First-principles data

HgAuCu4Sb2S8 (Amm2) | TM (remark: doubtful: it includes the strain energy of another functional's geometry) | formation energy referenced to the I-42m phases of AuCu2SbS4 and HgCu2SbS4: 3.639 meV/atom